Computed values

- trigonal ZnGeN$_2$ [#156], neutral interstitial H ($\mathrm{H_{i}}$), 36-atom cell: GGA-PBEsol displacement d$_{max}$ of the most displaced host atom 0.236 Å
- cubic Fe [#225], neutral interstitial O ($\mathrm{O_{i}}$), 27-atom cell: GGA-PBEsol (remark: doubtful) displacement d$_{max}$ of the most displaced host atom 0.144 Å
- beta-NiH, neutral interstitial B ($\mathrm{B_{i}}$), 32-atom cell: GGA-PBEsol displacement d$_{max}$ of the most displaced host atom 1.621 Å
- hexagonal CaSeO$_4$ [#180], neutral O self-interstitial ($\mathrm{O_{i}}$), 36-atom cell: GGA-PBEsol displacement d$_{max}$ of the most displaced host atom 1.431 Å
- rhombohedral lithium nitrate [R-3c, rhombohedral], neutral native N interstitial, 30 atoms per supercell: r²SCAN displacement d$_{max}$ of the most displaced host atom 1.087 Å
- SnSi5C6 [P3m1], neutral C interstitial, 36-atom cell: GGA-PBE displacement d$_{max}$ of the most displaced host atom 0.605 Å
- rutile HfO$_2$, neutral O self-interstitial ($\mathrm{O_{i}}$), 24-atom cell: GGA-PBEsol displacement d$_{max}$ of the most displaced host atom 0.863 Å
- rhombohedral Ge [#166], neutral Ge self-interstitial ($\mathrm{Ge_{i}}$), under +2% of biaxial strain in the (111) plane, 32-atom cell: GGA-PBE displacement d$_{max}$ of the most displaced host atom 0.138 Å
- rhombohedral ordered Ga$_{0.5}$Al$_{1.5}$O$_3$ [#146], neutral interstitial H ($\mathrm{H_{i}}$), 40-atom cell: GGA-PBE displacement d$_{max}$ of the most displaced host atom 0.235 Å
- CaCN2 [R-3m], neutral Cu interstitial, 52-atom cell: r²SCAN displacement d$_{max}$ of the most displaced host atom 0.200 Å
- Hf5CN4 [I4/m], neutral N interstitial, 30-atom cell: GGA-PBE displacement d$_{max}$ of the most displaced host atom 0.305 Å
- monoclinic MgV$_2$O$_6$ [#12], neutral vacancy on the O sublattice ($\mathrm{v_{O}}$) (3-fold site), 27-atom cell: GGA-PBE displacement d$_{max}$ of the most displaced host atom 0.276 Å
- wurtzite CdTe [#186], neutral interstitial O ($\mathrm{O_{i}}$), 36-atom cell: GGA-PBEsol displacement d$_{max}$ of the most displaced host atom 0.999 Å
- orthorhombic Co$_2$PtNi [#47], neutral interstitial C ($\mathrm{C_{i}}$), 32-atom cell: GGA-PBEsol displacement d$_{max}$ of the most displaced host atom 0.158 Å
- AlSb [F-43m], neutral O interstitial, 54-atom cell: GGA-PBEsol displacement d$_{max}$ of the most displaced host atom 0.520 Å
- kesterite Cu$_2$ZnGeTe$_4$, neutral interstitial Ar ($\mathrm{Ar_{i}}$), under +0.8% of biaxial strain in the (001) plane, 40-atom cell: GGA-PBEsol (remark: doubtful: a reported test of magnetic order or of stability may not show what is said of it) displacement d$_{max}$ of the most displaced host atom 1.444 Å